Relaxed structures from a DFT study of In on Mg's site in MgZnO2 (Pmc21)

They can include metastable forms and reference structures, such as a clean host or a free molecule. Learned potentials proposed many of the starting structures, and made any amorphous part.

A periodic cell (InMg15O32Zn16, charge +1), relaxed in r2SCAN:
64
Lattice="-6.5291 5.614 5.1527 -6.5291 5.614 -5.1527 -6.5291 -5.614 5.1527" pbc="T T T"
Mg -6.526 4.616 -2.517
O -8.176 3.741 -1.985
O -4.876 3.741 -1.985
O -9.805 6.525 -1.969
In -13.055 0.951 0.034
Mg -9.739 0.955 -0.006
Mg -6.526 0.961 -0.002
Mg -3.313 0.955 -0.006
Zn -8.164 3.743 -0.001
Zn -4.889 3.742 -0.001
Zn -11.402 3.818 -0.012
Mg -13.055 6.568 0.01
Mg -9.79 6.564 -0.001
Zn -11.372 9.308 -0.019
O -11.341 1.916 0.624
O -8.142 1.871 0.598
O -4.909 1.871 0.598
O -13.055 4.687 0.606
O -9.776 4.706 0.615
O -6.526 4.711 0.556
O -11.417 7.457 0.596
O -13.054 10.208 0.642
Mg -6.525 4.628 2.515
Mg -9.79 -0.956 2.571
Mg -3.262 -0.956 2.571
Mg -6.526 -0.948 2.575
Zn -8.147 1.865 2.581
Zn -4.907 1.865 2.581
Mg -16.328 4.665 2.582
Mg -13.055 4.664 2.58
Mg -9.782 4.666 2.581
Zn -14.687 7.476 2.581
Zn -11.425 7.476 2.581
Zn -14.726 1.891 2.654
Zn -11.384 1.892 2.654
O -13.055 0.92 3.109
O -8.155 -1.865 3.164
O -4.898 -1.865 3.163
O -9.776 0.911 3.184
O -6.527 0.915 3.195
O -14.692 3.77 3.169
O -11.418 3.771 3.169
O -8.148 3.758 3.161
O -4.903 3.757 3.162
O -16.334 6.537 3.184
O -13.056 6.533 3.18
O -9.777 6.537 3.184
Zn -8.18 -1.795 5.141
Mg -13.055 0.964 5.11
Zn -8.207 3.694 5.133
Mg -9.792 0.95 5.152
Zn -14.681 3.763 5.155
Zn -11.43 3.763 5.155
O -8.164 1.843 5.749
O -14.683 1.868 5.705
O -11.428 1.868 5.706
O -8.239 -3.698 5.777
O -9.806 -0.908 5.768
O -16.326 4.705 5.752
O -13.055 4.705 5.76
O -9.783 4.704 5.752
Zn -14.731 1.897 7.676
Zn -11.381 1.897 7.677
O -13.055 0.918 8.259

A periodic cell (InMg15O32Zn16, charge -1), relaxed in r2SCAN with forces of up to 0.28 eV/Å left:
64
Lattice="-6.5291 5.614 5.1527 -6.5291 5.614 -5.1527 -6.5291 -5.614 5.1527" pbc="T T T"
Mg -6.525 4.658 -2.394
O -8.204 3.728 -1.995
O -4.847 3.727 -1.994
O -9.815 6.508 -1.97
Mg -9.797 0.967 0.002
Mg -6.526 0.958 -0.016
Mg -3.254 0.968 0.002
Zn -8.223 3.703 -0.023
Zn -4.831 3.701 -0.022
Zn -11.416 3.755 0.001
Mg -9.817 6.567 -0.021
Zn -11.439 9.359 0.003
O -6.527 4.559 0.437
O -8.154 1.834 0.581
O -4.898 1.832 0.581
O -13.056 4.71 0.578
O -9.785 4.719 0.614
O -11.433 7.463 0.573
O -11.305 1.951 0.745
O -13.054 10.16 0.793
Mg -6.525 4.572 2.42
Mg -13.055 4.68 2.548
Mg -9.787 -0.954 2.55
Mg -6.526 -0.953 2.582
Mg -3.265 -0.953 2.551
Zn -8.168 1.857 2.561
Zn -4.884 1.854 2.561
Mg -9.78 4.667 2.577
Zn -14.69 7.477 2.554
Zn -11.421 7.476 2.553
Zn -14.672 1.876 2.714
Zn -11.438 1.874 2.713
O -8.161 -1.862 3.157
O -4.891 -1.86 3.158
O -9.765 0.894 3.182
O -6.527 0.92 3.17
O -8.146 3.744 3.151
O -4.905 3.742 3.151
O -14.682 3.808 3.161
O -11.428 3.807 3.161
O -16.33 6.544 3.18
O -13.055 6.543 3.169
O -9.781 6.543 3.18
O -13.055 0.931 3.327
In -6.527 -4.673 5.02
Mg -9.764 0.952 5.131
Mg -6.527 0.963 5.133
Zn -14.69 3.806 5.137
Zn -11.417 3.806 5.136
Zn -8.168 -1.86 5.153
Zn -8.142 3.746 5.156
Mg -13.055 0.956 5.383
O -14.776 1.937 5.636
O -11.333 1.937 5.636
O -8.149 1.85 5.725
O -16.342 4.717 5.739
O -9.766 4.718 5.74
O -9.798 -0.895 5.767
O -13.054 4.718 5.772
O -8.277 -3.662 5.9
O -13.054 0.892 7.496
Zn -14.72 1.89 7.647
Zn -11.39 1.892 7.647
Mg -9.801 -0.946 7.731

A periodic cell (InMg15O32Zn16, atomic moments summing to 0.6 μB), relaxed in r2SCAN:
64
Lattice="-6.5291 5.614 5.1527 -6.5291 5.614 -5.1527 -6.5291 -5.614 5.1527" pbc="T T T"
Mg -6.526 4.629 -2.503
O -8.177 3.74 -1.981
O -4.875 3.739 -1.98
O -9.804 6.522 -1.963
In -13.055 0.954 0.003
Mg -9.751 0.954 -0.007
Mg -6.526 0.956 -0.008
Mg -3.3 0.954 -0.006
Zn -8.175 3.737 0.002
Zn -4.879 3.736 0.002
Zn -11.408 3.805 -0.01
Mg -13.055 6.58 0.004
Mg -9.791 6.566 -0.001
Zn -11.386 9.327 -0.017
O -11.327 1.927 0.638
O -8.141 1.861 0.591
O -4.91 1.86 0.591
O -13.055 4.708 0.602
O -9.777 4.713 0.616
O -6.526 4.688 0.554
O -11.414 7.462 0.589
O -13.053 10.192 0.669
Mg -6.526 4.617 2.513
Mg -9.795 -0.951 2.569
Mg -3.257 -0.951 2.569
Mg -6.526 -0.949 2.579
Zn -14.709 1.882 2.645
Zn -11.402 1.884 2.646
Zn -8.156 1.86 2.575
Zn -4.898 1.859 2.575
Mg -16.325 4.663 2.579
Mg -13.055 4.663 2.572
Mg -9.785 4.664 2.579
Zn -14.686 7.479 2.573
Zn -11.426 7.479 2.573
O -8.161 -1.855 3.159
O -4.891 -1.856 3.158
O -13.055 0.916 3.169
O -9.778 0.909 3.19
O -6.527 0.917 3.19
O -8.153 3.749 3.156
O -4.898 3.748 3.155
O -14.688 3.772 3.171
O -11.422 3.774 3.171
O -16.324 6.535 3.182
O -13.056 6.532 3.177
O -9.787 6.535 3.182
Zn -8.174 -1.806 5.143
Zn -8.193 3.714 5.137
Mg -13.055 0.959 5.16
Mg -9.791 0.952 5.152
Zn -14.679 3.764 5.154
Zn -11.43 3.763 5.154
O -8.166 1.848 5.741
O -14.693 1.875 5.705
O -11.418 1.874 5.705
O -8.252 -3.685 5.79
O -9.806 -0.901 5.768
O -16.321 4.704 5.753
O -13.055 4.708 5.764
O -9.788 4.704 5.753
Zn -14.728 1.896 7.684
Zn -11.383 1.895 7.685
O -13.056 0.91 8.194

A periodic cell (InMg39O80Zn40, charge +1), relaxed in r2SCAN:
160
Lattice="13.0582 0 0 6.5291 5.614 -10.3053 6.5291 11.228 5.1527" pbc="T T T"
Mg 6.53 4.609 -7.663
Mg 9.798 4.648 -7.725
Mg 16.32 4.648 -7.727
Mg 13.058 4.655 -7.736
Zn 11.439 7.492 -7.723
Zn 14.677 7.489 -7.72
Mg 9.803 10.286 -7.725
Mg 13.057 10.277 -7.731
Mg 16.309 10.285 -7.725
Mg 19.585 10.284 -7.718
Zn 8.208 7.502 -7.643
Zn 17.916 7.502 -7.646
O 6.531 6.528 -7.189
O 9.812 6.519 -7.119
O 13.057 6.523 -7.125
O 16.308 6.519 -7.12
O 11.426 9.37 -7.14
O 14.686 9.368 -7.14
O 17.949 9.381 -7.142
O 21.222 9.382 -7.142
O 13.054 12.149 -7.122
O 16.312 12.154 -7.124
O 19.583 12.154 -7.13
O 22.853 12.154 -7.124
Zn 11.432 3.75 -5.169
Zn 14.69 3.75 -5.17
Mg 6.529 6.561 -5.178
Mg 13.058 6.567 -5.153
Mg 13.057 12.166 -5.151
Mg 16.327 12.17 -5.152
Mg 19.586 12.189 -5.156
Mg 22.846 12.171 -5.152
Zn 14.742 14.911 -5.161
Zn 24.432 14.912 -5.165
Zn 17.958 14.97 -5.154
Zn 21.212 14.97 -5.154
Zn 4.883 3.732 -5.14
Zn 8.176 3.732 -5.138
Mg 9.805 6.561 -5.142
Mg 16.311 6.561 -5.143
Zn 8.159 9.36 -5.142
Zn 11.425 9.353 -5.147
Zn 14.684 9.353 -5.147
Zn 17.949 9.361 -5.142
O 6.53 4.691 -4.577
O 13.06 4.691 -4.552
O 8.158 7.464 -4.594
O 11.429 7.471 -4.563
O 14.687 7.47 -4.563
O 17.959 7.464 -4.594
O 9.791 10.302 -4.554
O 16.319 10.302 -4.553
O 19.584 10.311 -4.564
O 11.424 13.065 -4.557
O 14.691 13.064 -4.556
O 17.951 13.091 -4.572
O 21.222 13.092 -4.572
O 19.586 15.928 -4.554
O 9.803 4.689 -4.546
O 16.316 4.69 -4.546
O 13.055 10.302 -4.544
O 13.058 15.824 -4.504
O 16.313 15.931 -4.548
O 22.861 15.93 -4.55
Zn 4.906 1.867 -2.577
Zn 8.158 1.867 -2.577
Zn 11.38 1.892 -2.626
Zn 14.742 1.892 -2.628
Mg 6.528 4.654 -2.595
Mg 9.791 4.66 -2.578
Mg 13.058 4.66 -2.586
Mg 16.324 4.661 -2.577
Zn 8.158 7.475 -2.595
Zn 11.426 7.485 -2.575
Zn 14.683 7.484 -2.575
Zn 17.956 7.476 -2.595
Mg 9.797 10.26 -2.583
Mg 13.059 10.263 -2.572
Mg 16.32 10.26 -2.583
Mg 19.588 10.266 -2.591
Zn 11.427 13.074 -2.567
Zn 14.696 13.075 -2.566
Zn 17.957 13.088 -2.583
Zn 21.224 13.089 -2.583
O 4.896 3.749 -1.994
O 8.161 3.749 -1.995
O 11.429 3.744 -1.982
O 14.686 3.744 -1.982
O 6.528 6.524 -1.992
O 9.79 6.529 -1.981
O 13.055 6.522 -1.969
O 16.323 6.53 -1.982
O 8.16 9.356 -2.011
O 11.426 9.362 -1.985
O 14.69 9.361 -1.985
O 17.957 9.357 -2.011
O 9.792 12.132 -1.982
O 13.061 12.136 -1.967
O 16.33 12.132 -1.982
O 19.59 12.139 -1.994
O 11.412 14.961 -1.979
O 14.706 14.961 -1.978
O 17.959 14.973 -2
O 21.217 14.974 -2
Mg 3.32 0.95 -0.005
Mg 9.74 0.949 -0.005
Mg 6.53 0.957 -0.001
In 13.06 0.953 0.038
Zn 4.909 3.754 -0.003
Zn 8.149 3.753 -0.004
Zn 11.396 3.828 -0.007
Zn 14.714 3.827 -0.007
Mg 6.529 6.579 -0.016
Mg 9.784 6.592 -0.007
Mg 13.057 6.582 0.002
Mg 16.331 6.591 -0.008
Zn 8.169 9.363 -0.027
Zn 11.432 9.359 0.004
Zn 14.694 9.358 0.004
Zn 17.954 9.363 -0.026
Mg 9.8 12.174 -0.016
Mg 13.061 12.175 0.004
Mg 16.323 12.175 -0.016
Mg 19.59 12.185 -0.03
O 1.716 1.916 0.625
O 4.912 1.873 0.592
O 8.148 1.873 0.593
O 11.345 1.916 0.624
O 3.283 4.718 0.605
O 6.529 4.711 0.601
O 9.772 4.719 0.606
O 13.056 4.693 0.608
O 8.154 7.49 0.584
O 11.423 7.475 0.59
O 14.693 7.474 0.59
O 17.962 7.489 0.584
O 9.793 10.309 0.599
O 13.062 10.306 0.609
O 16.33 10.31 0.599
O 19.59 10.316 0.569
O 11.425 13.078 0.59
O 14.697 13.078 0.591
O 17.958 13.087 0.566
O 21.223 13.087 0.564
Mg 6.53 10.235 2.519
Zn 4.895 7.479 2.569
Zn 8.152 7.48 2.57
Zn 11.416 7.488 2.58
Zn 14.689 7.489 2.58
Mg 9.792 10.27 2.566
Mg 13.058 10.269 2.58
Mg 16.325 10.27 2.566
O 19.59 12.141 3.113
O 8.154 9.374 3.169
O 11.419 9.373 3.165
O 14.697 9.374 3.165
O 17.963 9.374 3.167
O 9.788 12.143 3.184
O 13.06 12.144 3.182
O 16.332 12.143 3.185

A periodic cell (InMg15O32Zn16, charge +1), relaxed in HSE06:
64
Lattice="-6.5291 5.614 5.1527 -6.5291 5.614 -5.1527 -6.5291 -5.614 5.1527" pbc="T T T"
Mg -6.526 4.622 -2.518
O -8.173 3.742 -1.985
O -4.879 3.742 -1.985
O -9.802 6.53 -1.971
In -13.055 0.948 0.028
Mg -9.741 0.953 -0.006
Mg -6.526 0.962 0
Mg -3.311 0.953 -0.005
Zn -8.163 3.741 -0.002
Zn -4.889 3.741 -0.003
Zn -11.4 3.813 -0.015
Mg -13.055 6.564 0.01
Mg -9.789 6.564 0
Zn -11.376 9.306 -0.013
O -11.353 1.908 0.618
O -8.145 1.871 0.599
O -4.908 1.871 0.599
O -13.055 4.682 0.602
O -9.776 4.703 0.612
O -6.526 4.709 0.559
O -11.418 7.456 0.598
O -13.055 10.221 0.639
Mg -6.526 4.627 2.52
Mg -9.791 -0.952 2.573
Mg -3.261 -0.952 2.573
Mg -6.526 -0.948 2.576
Zn -14.723 1.893 2.648
Zn -11.387 1.893 2.648
Zn -8.145 1.865 2.582
Zn -4.907 1.865 2.582
Mg -13.055 4.665 2.579
Mg -9.781 4.666 2.581
Zn -14.686 7.476 2.582
Zn -11.424 7.476 2.582
O -13.055 0.924 3.113
O -8.156 -1.866 3.162
O -4.896 -1.866 3.162
O -9.779 0.916 3.182
O -6.526 0.915 3.193
O -14.692 3.77 3.168
O -11.418 3.77 3.168
O -8.149 3.756 3.167
O -4.903 3.756 3.167
O -16.333 6.538 3.182
O -13.055 6.534 3.18
O -9.777 6.538 3.182
Zn -8.181 -1.801 5.138
Mg -13.055 0.964 5.114
Zn -8.206 3.692 5.139
Mg -9.793 0.95 5.152
Zn -14.68 3.768 5.154
Zn -11.43 3.768 5.154
O -14.683 1.872 5.707
O -11.428 1.872 5.707
O -8.229 -3.706 5.77
O -9.805 -0.911 5.764
O -8.164 1.842 5.751
O -16.328 4.702 5.752
O -13.055 4.707 5.76
O -9.782 4.702 5.752
Mg -9.8 -0.948 7.734
Zn -14.73 1.896 7.676
Zn -11.38 1.896 7.676
O -13.055 0.918 8.267

A periodic cell (InMg15O32Zn16, charge -1), relaxed in HSE06:
64
Lattice="-6.5291 5.614 5.1527 -6.5291 5.614 -5.1527 -6.5291 -5.614 5.1527" pbc="T T T"
Mg -6.526 4.66 -2.383
O -8.204 3.729 -1.982
O -4.848 3.729 -1.982
O -9.814 6.51 -1.972
Mg -9.81 0.964 -0.003
Mg -6.526 0.955 -0.014
Mg -3.242 0.964 -0.003
Zn -8.217 3.7 -0.013
Zn -4.835 3.7 -0.013
Zn -11.42 3.754 0.002
Mg -9.822 6.563 -0.022
Zn -11.445 9.365 0.001
O -6.526 4.556 0.45
O -8.161 1.826 0.582
O -4.891 1.827 0.582
O -13.055 4.718 0.579
O -9.787 4.713 0.613
O -11.434 7.469 0.571
O -11.317 1.949 0.747
O -13.055 10.159 0.808
Mg -6.526 4.596 2.441
Mg -13.055 4.682 2.549
Mg -9.791 -0.953 2.552
Mg -6.526 -0.964 2.582
Mg -3.261 -0.952 2.552
Zn -8.167 1.851 2.562
Zn -4.886 1.851 2.562
Mg -9.774 4.671 2.581
Zn -14.687 7.485 2.552
Zn -11.424 7.485 2.552
Zn -14.672 1.879 2.715
Zn -11.438 1.879 2.714
O -8.146 3.734 3.148
O -4.906 3.734 3.148
O -8.167 -1.86 3.158
O -4.885 -1.86 3.158
O -9.768 0.896 3.181
O -6.526 0.912 3.165
O -14.685 3.811 3.161
O -11.425 3.811 3.161
O -16.321 6.549 3.172
O -13.055 6.547 3.168
O -9.789 6.55 3.172
O -13.055 0.934 3.322
In -6.527 -4.684 5.006
Mg -9.759 0.95 5.131
Mg -6.526 0.966 5.13
Zn -14.696 3.8 5.133
Zn -11.415 3.8 5.133
Zn -8.161 -1.86 5.154
Zn -8.136 3.751 5.154
Mg -13.055 0.957 5.38
O -14.784 1.936 5.631
O -11.326 1.936 5.631
O -8.147 1.855 5.724
O -16.342 4.714 5.74
O -9.769 4.714 5.74
O -9.794 -0.901 5.765
O -13.055 4.711 5.767
O -8.265 -3.664 5.9
O -13.055 0.907 7.474
Zn -14.718 1.89 7.643
Zn -11.392 1.89 7.643
Mg -9.807 -0.942 7.734

A periodic cell (InMg15O32Zn16, net moment 1 μB), relaxed in HSE06:
64
Lattice="-6.5291 5.614 5.1527 -6.5291 5.614 -5.1527 -6.5291 -5.614 5.1527" pbc="T T T"
Mg -6.526 4.633 -2.502
O -8.175 3.743 -1.978
O -4.878 3.743 -1.978
O -9.8 6.524 -1.967
Mg -9.751 0.953 -0.009
Mg -6.526 0.962 -0.007
Mg -3.302 0.953 -0.01
Zn -8.172 3.736 0.003
Zn -4.88 3.736 0.003
Zn -11.407 3.802 -0.012
Mg -13.055 6.581 0.002
Mg -9.789 6.569 -0.002
Zn -11.387 9.325 -0.01
O -11.334 1.922 0.636
O -8.144 1.861 0.595
O -4.908 1.861 0.595
O -13.055 4.707 0.597
O -9.777 4.714 0.613
O -6.526 4.691 0.559
O -11.415 7.46 0.592
O -13.055 10.196 0.667
Mg -6.526 4.611 2.519
Mg -9.796 -0.952 2.57
Mg -6.526 -0.953 2.575
Mg -3.257 -0.952 2.571
Zn -14.707 1.887 2.646
Zn -11.404 1.887 2.646
Zn -8.154 1.857 2.578
Zn -4.899 1.857 2.578
Mg -13.055 4.665 2.57
Mg -9.783 4.662 2.58
Zn -14.684 7.483 2.575
Zn -11.427 7.482 2.575
O -8.161 -1.857 3.158
O -4.891 -1.857 3.158
O -13.055 0.921 3.171
O -9.781 0.91 3.186
O -6.526 0.911 3.187
O -8.154 3.745 3.161
O -4.898 3.745 3.161
O -14.688 3.777 3.169
O -11.422 3.776 3.17
O -16.32 6.534 3.177
O -13.055 6.533 3.175
O -9.79 6.534 3.177
In -6.526 -4.672 5.148
Zn -8.174 -1.812 5.141
Zn -8.194 3.71 5.143
Mg -13.055 0.962 5.161
Mg -9.793 0.955 5.15
Zn -14.679 3.767 5.152
Zn -11.431 3.767 5.153
O -8.167 1.845 5.745
O -14.692 1.878 5.708
O -11.418 1.878 5.708
O -8.248 -3.692 5.789
O -9.803 -0.901 5.765
O -16.32 4.705 5.753
O -13.055 4.712 5.76
O -9.79 4.705 5.753
Mg -9.799 -0.952 7.732
Zn -14.729 1.894 7.684
Zn -11.382 1.894 7.684
O -13.055 0.908 8.193

A periodic cell (InMg15O32Zn16, charge +1), relaxed in DD-RSH-CAM:
64
Lattice="-6.5291 5.614 5.1527 -6.5291 5.614 -5.1527 -6.5291 -5.614 5.1527" pbc="T T T"
Mg -9.788 4.669 -2.579
Mg -6.526 4.63 -2.519
O -8.171 3.748 -1.989
O -4.881 3.748 -1.989
O -9.801 6.531 -1.966
In -13.055 0.944 0.029
Mg -9.74 0.946 -0.006
Mg -3.312 0.946 -0.006
Mg -6.526 0.955 0
Zn -8.162 3.741 -0.002
Zn -4.89 3.741 -0.002
Zn -11.399 3.811 -0.013
Mg -13.055 6.558 0.008
Mg -9.789 6.557 -0.001
Zn -11.378 9.306 -0.011
O -11.356 1.899 0.611
O -8.145 1.865 0.593
O -4.907 1.865 0.593
O -13.055 4.681 0.605
O -9.777 4.704 0.615
O -6.526 4.708 0.569
O -11.418 7.451 0.593
O -13.055 10.228 0.641
Mg -6.526 4.634 2.523
Mg -9.793 -0.945 2.573
Mg -6.526 -0.942 2.576
Zn -14.722 1.894 2.646
Zn -11.388 1.894 2.646
Zn -8.146 1.865 2.581
Zn -4.906 1.865 2.581
Mg -13.055 4.672 2.578
Mg -9.782 4.674 2.581
Zn -14.685 7.476 2.581
Zn -11.425 7.476 2.581
O -13.055 0.925 3.12
O -8.158 -1.86 3.158
O -4.894 -1.86 3.158
O -9.78 0.917 3.186
O -6.526 0.916 3.196
O -14.693 3.775 3.164
O -11.417 3.775 3.164
O -8.149 3.761 3.164
O -4.903 3.761 3.164
O -16.333 6.539 3.186
O -13.055 6.534 3.184
O -9.777 6.539 3.186
Zn -8.182 -1.803 5.14
Mg -13.055 0.956 5.118
Zn -8.203 3.692 5.141
Mg -9.793 0.943 5.152
Zn -14.68 3.767 5.153
Zn -11.43 3.767 5.153
O -8.164 1.837 5.745
O -14.683 1.866 5.704
O -11.427 1.866 5.704
O -8.225 -3.715 5.764
O -9.805 -0.91 5.768
O -16.328 4.702 5.756
O -13.055 4.706 5.764
O -9.782 4.702 5.756
Mg -9.8 -0.941 7.733
Zn -14.728 1.896 7.676
Zn -11.382 1.896 7.676
O -13.055 0.919 8.278

A periodic cell (InMg15O32Zn16, charge -1), relaxed in DD-RSH-CAM:
64
Lattice="-6.5291 5.614 5.1527 -6.5291 5.614 -5.1527 -6.5291 -5.614 5.1527" pbc="T T T"
Mg -6.526 4.658 -2.391
O -8.203 3.734 -1.983
O -4.849 3.734 -1.983
O -9.822 6.508 -1.964
Mg -6.526 0.947 -0.011
Mg -9.805 0.96 -0.001
Mg -3.248 0.96 -0.001
Zn -8.209 3.701 -0.012
Zn -4.843 3.702 -0.012
Zn -11.416 3.752 0.005
Mg -9.826 6.557 -0.022
Zn -11.443 9.358 0.003
O -6.526 4.555 0.458
O -8.158 1.822 0.578
O -4.895 1.823 0.578
O -13.055 4.711 0.59
O -9.786 4.713 0.614
O -11.437 7.461 0.571
O -11.308 1.943 0.752
O -13.055 10.155 0.809
Mg -6.526 4.624 2.441
Mg -6.526 -0.961 2.58
Mg -9.79 -0.947 2.558
Mg -3.262 -0.947 2.558
Zn -8.162 1.852 2.562
Zn -4.89 1.853 2.562
Mg -13.055 4.69 2.556
Mg -9.774 4.679 2.578
Zn -14.689 7.485 2.556
Zn -11.421 7.485 2.556
Zn -14.688 1.883 2.722
Zn -11.423 1.883 2.722
O -8.145 3.741 3.141
O -4.908 3.741 3.141
O -8.166 -1.856 3.152
O -4.886 -1.857 3.152
O -9.759 0.894 3.189
O -6.526 0.908 3.173
O -14.686 3.819 3.162
O -11.424 3.819 3.162
O -16.323 6.55 3.174
O -13.055 6.55 3.174
O -9.786 6.55 3.174
O -13.055 0.933 3.304
In -6.527 -4.685 5.051
Mg -9.755 0.943 5.131
Mg -6.526 0.952 5.133
Zn -14.702 3.799 5.134
Zn -11.409 3.8 5.133
Zn -8.165 -1.862 5.158
Zn -8.139 3.744 5.155
Mg -13.055 0.951 5.371
O -14.791 1.931 5.613
O -11.319 1.931 5.612
O -8.143 1.847 5.723
O -16.343 4.716 5.749
O -9.767 4.716 5.749
O -9.795 -0.901 5.767
O -13.056 4.707 5.768
O -8.274 -3.671 5.905
O -13.055 0.919 7.434
Zn -14.713 1.888 7.625
Zn -11.396 1.888 7.624
Mg -9.807 -0.935 7.731

A periodic cell (InMg15O32Zn16, net moment 1 μB), relaxed in DD-RSH-CAM with forces of up to 0.12 eV/Å left:
64
Lattice="-6.5291 5.614 5.1527 -6.5291 5.614 -5.1527 -6.5291 -5.614 5.1527" pbc="T T T"
Mg -6.526 4.647 -2.508
O -4.881 3.749 -1.986
O -8.172 3.75 -1.986
O -9.8 6.528 -1.961
In -13.055 0.944 0.004
Mg -9.747 0.944 -0.007
Mg -6.526 0.948 -0.005
Mg -3.307 0.944 -0.007
Zn -8.171 3.736 -0.001
Zn -4.883 3.736 -0.001
Zn -11.407 3.803 -0.008
Mg -13.055 6.572 0
Mg -9.791 6.56 -0.002
Zn -11.387 9.325 -0.009
O -11.331 1.916 0.631
O -8.143 1.856 0.589
O -4.91 1.857 0.589
O -13.056 4.708 0.602
O -9.777 4.711 0.614
O -6.527 4.686 0.568
O -11.416 7.458 0.587
O -13.055 10.202 0.663
Mg -6.527 4.619 2.522
Mg -9.797 -0.942 2.569
Mg -6.527 -0.943 2.577
Mg -3.257 -0.942 2.57
Zn -14.706 1.886 2.645
Zn -11.406 1.886 2.645
Zn -8.156 1.859 2.577
Zn -4.898 1.858 2.577
Mg -13.055 4.674 2.57
Mg -9.786 4.671 2.579
Zn -14.683 7.482 2.575
Zn -11.429 7.481 2.576
O -8.164 -1.849 3.156
O -4.89 -1.85 3.156
O -13.056 0.923 3.18
O -9.782 0.913 3.192
O -6.527 0.916 3.189
O -4.897 3.75 3.156
O -14.689 3.779 3.167
O -11.423 3.778 3.167
O -8.156 3.75 3.156
O -16.318 6.536 3.182
O -13.056 6.534 3.182
O -9.793 6.537 3.182
Zn -8.175 -1.811 5.144
Zn -8.195 3.711 5.144
Mg -13.056 0.949 5.164
Mg -9.792 0.947 5.151
Zn -14.681 3.764 5.152
Zn -11.43 3.764 5.152
O -8.165 1.843 5.739
O -14.693 1.87 5.707
O -11.419 1.869 5.707
O -8.252 -3.698 5.784
O -9.806 -0.903 5.766
O -16.319 4.7 5.756
O -13.056 4.704 5.764
O -9.793 4.701 5.756
Mg -9.797 -0.943 7.731
Zn -14.733 1.896 7.685
Zn -11.379 1.896 7.685
O -13.056 0.911 8.204
